Simulation summary

When COOH adsorbed on Ir(111) already carrying 2.9 CH₂CHCH₂ adsorbates per square nanometre (1.03 nm² cell) is calculated with rev-vdW-DF2, the net QTAIM charge on the adsorbate is -0.37 e, the ΔWF on adsorption is 0.25 eV and the highest-frequency harmonic mode of the adsorbate is 3509 cm⁻¹. We ran r²SCAN+rVV10//rev-vdW-DF2 on the reaction 5 TiCl4(g) + 3 SiCl4(g) + 16 H2(g) → Ti5Si3(s) + 32 HCl(g) (remark: this method missed its lab check, putting depositions too far uphill) and found that its electronic energy of reaction is 28.00 eV, its free energy of reaction, ΔGr, at 200 °C and a partial pressure of 1 bar for each gas is 22.19 eV, its free energy of reaction, ΔGr, at 300 °C and a partial pressure of 1 bar for each gas is 20.95 eV and its free energy of reaction, ΔGr, at 400 °C and a partial pressure of 1 bar for each gas is 19.73 eV. We ran DFT (r2SCAN) on Zn on Ru's site in amorphous Ru50Zr50 (mean over sites) (remark: not checked against measurements; a learned potential made the glass) and found that its E_sub (vs. bulk Zn and bulk Ru) is -0.01 eV. We ran rev-vdW-DF2 on Lu-for-W substitution in a freestanding 2H-phase WSe₂ monolayer (remark: such values missed their lab check) and found that its (1+/0) donor level above the valence band is -0.19 eV, its (1+/0) donor level below the conduction band is 1.79 eV, its vacuum-aligned ε(+1/0) is -5.50 eV, its (0/1-) acceptor level above the valence band is 0.64 eV, its (0/1-) acceptor level below the conduction band is 0.96 eV and its vacuum-aligned ε(0/-1) is -4.67 eV. When the etch step (*CH2)SiF3 + HF(g) → *CH3 + SiF4(g) (HF breaking the last Si-C back bond) on α-cristobalite SiO2(101) with 4.9 single silanols per nm² (1.63 nm² cell) is calculated with transition-state theory on HSE06-D3(BJ)//r²SCAN+rVV10 with a ωB97M-V cluster correction (remark: r2SCAN+rVV10 missed its lab check on barriers), the log10(r/s⁻¹) for barrier crossing per vacant site from the gas at 1 Torr and 25 °C is -21.5, the log10(r/s⁻¹) for barrier crossing per vacant site from the gas at 1 Torr and 250 °C is -11.4, the log10(r/s⁻¹) for barrier crossing per vacant site from the gas at 1 Torr and 600 °C is -5.9, the log10(k/s⁻¹) for barrier crossing from the adsorbed state at 25 °C is -20.7, the log10(k/s⁻¹) for barrier crossing from the adsorbed state at 250 °C is -6.7 and the log10(k/s⁻¹) for barrier crossing from the adsorbed state at 600 °C is 0.7. When GaP (F-43m) with C replacing 3.12% of the Ga atoms (7.7×10²⁰ cm⁻³) (periodic array of neutral dopants, at the undoped r2SCAN lattice, no spin-orbit coupling) is calculated with TASK on r²SCAN geometries (remark: not checked against measurements; one dopant per cell can't show mixed charge states), the ratio of free-carrier concentration in the host bands to dopant concentration is 0.00. When the surface reaction C₂H₄(a) → CH₂CH(a) + H(a) on the Si termination of HfSi(210) (unit cell axes b < c < a) is calculated with RPBE//rev-vdW-DF2, the activation energy (Ea) relative to the adsorbed reactant state is 1.01 eV and the TS energy vs. gas-phase reactant is 0.75 eV. We ran hybrid DFT (HSE06) on nitrogen on the oxygen site near the interface of SiO₂ on polar-face Al₀.₂₅Ga₀.₇₅N (1.2 Å into the amorphous SiO2 from interface 2, the N face, (000-1), of Al0.25Ga0.75N against SiO2, at a site bonded to 2 Si) (remark: one site in one model) and found that its total spin magnetisation in charge state +1 is 0.00 μ_B, its shortest interatomic distance from the N atom to a bonded neighbor, N, charge state +1 is 1.482 angstrom and its IAO charge of the N atom, charge state +1 is -0.77 e. We ran CCSD(T) with measured sublimation enthalpies on the reaction Pt(CH2CHCH2)2(g) + 1/2 O2(g) → Pt(s) + 2 CH2CCH2(g) + H2O(g) and found that its ΔH_rxn(298 K) is -0.91 eV. When the clean Au(100) surface after uptake of 23.8 F atoms/nm² (1.34 nm² cell) is calculated with r²SCAN+rVV10 (remark: a rebuilt layer, which a real surface needn't reach; from a provisional projection), the pre-modification mean ICOHP of the Au-Au back bonds that survive, at surface Au that becomes bonded to 1 added F is -0.67 eV and the ICOHP_avg,after of retained Au–Au back bonds for surface Au coordinated by 1 added F is -0.70 eV. When Zr solute in HfB₂ (P6/mmm) (rich limits set by the pure elements or spontaneous vacancies, ignoring other compounds) is calculated with optB86b-vdW on r²SCAN geometries (remark: the same calculation in r2SCAN missed its lab check; may not be converged with the cell's size; this route is in doubt), the equilibrium activation energy for diffusion by the Hf vacancy mechanism, relative to its most stable site (Hf-rich limit) is 11.28 eV and the activation energy for Hf-vacancy-mediated diffusion at equilibrium under B-rich conditions, referenced to the most stable site is 8.16 eV. We ran DLPNO-CCSD(T)/CBS//B3LYP-D4 plus ωB97M-V/SMD solvation on the aqueous oxidation of the Si-H bond of Si(SiH3)3-H (a cluster model of silicon) by peracetic acid (3 further explicit waters, etchant at 1 mol/L, one-step oxidation) (remark: this method missed its lab check) and found that its transition-state Gibbs free energy relative to separated reactants, Si-O and H-O formation, Si-H and O-O cleavage and H transfer at 25 °C is 141.4 kJ mol⁻¹. When a free-standing (110) nanofilm (thickness 1.12 nm) of W (Im3̄m) (5 atomic layers, with 7 N atoms/nm² adsorbed in an ordered layer on the top face, 300 K, current along [001]) is calculated with DFT (r2SCAN) (remark: not checked against measurements), the ballistic Landauer conductance per width is 12.3 G₀/nm, the G_ballistic/A is 0.852 ×10¹⁵ S/m², the ballistic conductance per unit area normalised by its bulk value is 0.973, the σ/σ_bulk (same constant τ) is 0.649 and the G_bal/G_bal,clean along the same crystal direction is 0.699. When attack by H₂O₂, with retention of its O–O bond, that ruptures the Hf–O bond of a HfF₃-OHf(OH)₃ cluster representing HfO₂ in aqueous medium (3 further explicit waters, etchant at 1 mol/L, an alternative to the lowest path found, a path on which the metal first binds the new group) is calculated with ωB97M-V/SMD//B3LYP-D4 (remark: this method missed its lab check; the metal has fewer neighbors than in many solids, so may react far more easily than its film; the metal may hold too few waters; ωB97M-V's barriers on metals are below measured ones; forms with a further bridge, which can be much lower, were left out), the overall free-energy barrier ΔG‡ (25 °C, largest climb from the reactants or any earlier minimum) is 66.2 kJ mol⁻¹. When P on Ga's site in ZnInGaO4 (R3m) (ordered model, charge +2, no free-carrier scattering, 1e20 defects/cm³) is calculated with HSE06 (partly with r²SCAN force constants) + T-matrix and Boltzmann transport (remark: the same calculation in r2SCAN missed its lab check on dopants that give free carriers; the real, disordered material conducts heat much less well), the average phonon-defect relaxation rate 1/τ at 1.5 THz, mass mismatch only is 0.14 ns⁻¹. We ran DFT (r2SCAN) on an O atom (bonded to 3 In at 2.04 to 2.17 Å) in amorphous In-Zn oxide (In:Zn = 2:1) (defect-free, quenched sample 4) (remark: such values missed their lab check; a learned potential made the glass) and found that its C_Q (e²qQ/h) of ¹⁷O is 4.09 MHz and its asymmetry ηQ of the quadrupole coupling tensor is 0.32.